C at the asymmetric 35.4° grain boundary (1 -4 1)/(-11 -4 5) (Σ27) in bcc Mo, lowest arrangement found, 3.17 solute atoms per nm² by PBEsol (remark: not checked against measurements; the solute changed the boundary's structure) -> per-solute average segregation energy vs. the ground-state site in bulk Mo, negative if bound -2.40 eV